First-principles data

Compound  Symmetry  System  Method  Result
orthorhombic InBi2Se4  Pbam  same cell size and shape as InBi2S4  PBEsol  ⟨d_NN⟩ 2.727 angstrom; first-shell ⟨d⟩ at the Se site 2.808 angstrom
Bi2GeN  P63/mmc  on the lattice of Sc2GeN  r2SCAN  ⟨d_NN⟩ 2.447 angstrom; average distance from the Bi site to its 3 nearest neighbors 2.365 angstrom
Pd9AuSn2  P-3m1  on the lattice of Ni9AuSn2  PBEsol  ⟨d_NN⟩ 2.503 angstrom; first-shell ⟨d⟩ at the Pd site 2.619 angstrom
rhombohedral Nb4Mo2Co7  R3m  +3.6% (0001) biaxial strain, out-of-plane dimension fixed  PBEsol  ⟨d_NN⟩ 2.506 angstrom; minimum first-shell distance around Nb 2.567 angstrom; maximum first-shell bond length around niobium 3.128 angstrom
rhombohedral Ga2Al5Sb7  R3m  +2% (0001) biaxial strain, out-of-plane dimension fixed  r2SCAN  ⟨d_NN⟩ 2.690 angstrom; minimum first-shell distance around Ga 2.675 angstrom; maximum first-shell bond length around gallium 2.712 angstrom
rhombohedral Mg7S2Se2Te3  R3m  -2.25% (11-20) biaxial strain, out-of-plane dimension fixed  HSE06  ⟨d_NN⟩ 2.538 angstrom; minimum first-shell distance around Se 2.531 angstrom; maximum first-shell bond length around selenium 2.569 angstrom
tetragonal Y2HfN2S2  I4/mmm  same cell size and shape as La2HfN2S2  PBEsol  ⟨d_NN⟩ 2.410 angstrom; average distance from the Y site to its 14 nearest neighbors 3.081 angstrom
cubic Au3Cu  Pm-3m  +2% (111) biaxial strain, out-of-plane dimension fixed  r2SCAN  ⟨d_NN⟩ 2.857 angstrom; minimum first-shell distance around Cu 2.857 angstrom; maximum first-shell bond length around copper 2.895 angstrom
tetragonal Sr4Al5La  P4/mmm  same cell size and shape as Sr4Mg5La  r2SCAN  ⟨d_NN⟩ 3.555 angstrom; first-shell ⟨d⟩ at the Al site 3.710 angstrom
TiReSe4  -  two-dimensional structure  r2SCAN  ⟨d_NN⟩ 2.516 angstrom; geometric thickness (center to center of the outermost atoms) 3.292 angstrom; a 3.342 angstrom; b-axis length 5.889 angstrom; average distance from the Ti site to its 6 nearest neighbors 2.551 angstrom
AlB2-type titanium diboride  -  sheared by +1.12% between the [1-100] and [11-20] axes  r2SCAN  ⟨d_NN⟩ 1.949 angstrom; minimum first-shell distance around Ti 2.369 angstrom; maximum first-shell bond length around titanium 2.383 angstrom
monoclinic ordered In0.625Ga0.125Al0.25Sb  Cm  +3% (001) biaxial strain, out-of-plane dimension fixed  PBEsol  ⟨d_NN⟩ 2.913 angstrom; minimum first-shell distance around Ga 2.781 angstrom; maximum first-shell bond length around gallium 3.922 angstrom
tetragonal ZrCd2  I41/amd  -2.25% (001) biaxial strain, out-of-plane dimension fixed  r2SCAN  ⟨d_NN⟩ 3.022 angstrom; minimum first-shell distance around Cd 3.022 angstrom; maximum first-shell bond length around cadmium 3.098 angstrom
orthorhombic tantalum hemicarbide  Pnma  same cell size and shape as Mo2C  PBEsol  ⟨d_NN⟩ 2.097 angstrom; average distance from the Ta site to its 3 nearest neighbors 2.108 angstrom
monoclinic ordered Sn0.5Ge0.5SSe  Cm  +2% (100) biaxial strain, out-of-plane dimension fixed  HSE06+D3  ⟨d_NN⟩ 2.514 angstrom; minimum first-shell distance around Ge 2.452 angstrom; maximum first-shell bond length around germanium 2.567 angstrom
monoclinic Ga5Sb3N5As3  Pm  same cell size and shape as Ga5Al3N5As3  PBEsol  ⟨d_NN⟩ 2.082 angstrom; first-shell ⟨d⟩ at the Sb site 2.294 angstrom